Simulation summary

Within r²SCAN, Hf3Ti2CN4 (space group P-6m2, No. 187) is found to have a computed band gap of 0.00 eV.

Within HSE06, Sr2RuGaN (space group P4/mmm) is found to have a computed band gap of 0.00 eV.